{"compound": "Au2AgSn4", "space_group": "R-3m", "method": "OFR2", "E_f [eV per atom]": -0.08}
{"compound": "Y3Ga7", "space_group": "Cmmm", "method": "PBEsol", "E_f [eV per atom]": -0.58}
{"compound": "Pt2SnHfTe8", "space_group": "C2/m, no. 12", "method": "rev-vdW-DF2", "E_f [eV per atom]": -0.41}
{"compound": "Zn3CaO4", "space_group": "P1, no. 1", "system": "P1 ordering, 42% unlike pairs", "method": "r²SCAN+rVV10", "remark": "doubtful: it includes the strain energy of another functional's geometry", "E_f [eV per atom]": -1.98}